DFT results

With HSE06 on r²SCAN geometries, we obtain for an In atom (bonded to 5 O at 2.06 to 2.45 Å) in melt-quenched amorphous InGaZnO$_4$ (quench rate 3 K/ps) (quenched sample no. 4, free of defects) (remark: such values missed their lab check, which had only other elements; a learned potential made the glass) a quadrupole coupling constant C_Q of ¹¹⁵In of 312 MHz.